Simulation summary

At the harmonic transition-state theory on optB88-vdW//rev-vdW-DF2 level, the reaction Ir(cyclo[CCH2CH2CHCHCH2CH2CH])(MeCp)* → Ir(MeCp)* + cyclo[CCH2CH2CHCHCH2CH2CH]* on Ir(100) (remark: the same calculation in rev-vdW-DF2 missed its lab check on barriers; an adsorbate's ring lies on the surface, and has nearly left its metal; a much lower path may exist; no saddle, and the path may rise further) shows a log10(k1/s⁻¹), forward step, T = 200 °C of 3.4, a log10(k1/s⁻¹), forward step, T = 300 °C of 5.2 and a log10(k1/s⁻¹), forward step, T = 400 °C of 6.5.